First-principles data

formula; symmetry; system; functional; remark; mean electron effective mass [electron masses]
Ge1 O6 Si2; No. 21; under 20 GPa pressure; DFT (LDA); -; 0.53
ordered AlAs0.25Sb0.75; No. 215; -; DFT (PBEsol); -; 0.17
Sc4Se3Te3; C2/m; -; rev-vdW-DF2; doubtful; 0.34
Hf2 O9 Pb3 Sn1; No. 123; -; DFT (PBEsol); doubtful; 0.27
CSnO4; C2; -; DFT (PBEsol); -; 0.43
ordered GeSe0.5Te0.5; No. 31; under +3.38% shear between [001] and [010]; rev-vdW-DF2; doubtful: the gap is so narrow that the bands may be inverted; 0.28
ordered ZnS0.5Se0.5; No. 156; (0001) in-plane biaxial strain of +1%; PBE+U; -; 0.15
Ge1 O8 Ti1 Zr2; No. 8; -; BLYP; -; 1.48
Ge1 Mg2 O6 Si1; No. 8; under +1.12% shear between [010] and [100]; DFT (LDA); -; 0.37
Al1 As1 In1 P1; No. 160; (11-20) in-plane biaxial strain of +0.8%; DFT (r2SCAN); -; 0.10
Ge1 S4 Sb1 Y1; No. 119; -; DFT (PBE); doubtful: the gap is so narrow that the bands may be inverted; 0.14
ordered Ge0.5Si0.5O2; No. 5; +1.2% strain applied along the [100] axis; DFT (PBE); -; 0.65